DFT results

## rhombohedral lithium niobium oxide LiNbO3 in R3c, (01-12) surface plane, LiNbO3-type structure, 18.7 Å slab, relaxed in the 1×1 cell, cut between atomic planes 0.98 Å apart, with Li outermost on one side and O on the other, on the side cut with O outermost, for the Nb atom 0.75 Å below the outermost atom
r2SCAN results
remark: may depend on the slab's thickness
atomic displacement along the outward surface normal from the bulk-truncated position: 0.05 Å
magnitude of the lateral shift from the unrelaxed bulk position: 0.14 Å
partial charge from Bader analysis: 2.79 e
minimum Nb-O distance: 1.832 Å

## cubic ReAl12 intermetallic in Im-3, cell and coordinates from the r²SCAN meta-GGA
HSE06 results
ballistic conductance per unit area across the (001) plane: 0.288 ×10¹⁵ S/m²
ballistic conductance per unit area across the (110) plane: 0.305 ×10¹⁵ S/m²
ballistic conductance per unit area across the (111) plane: 0.305 ×10¹⁵ S/m²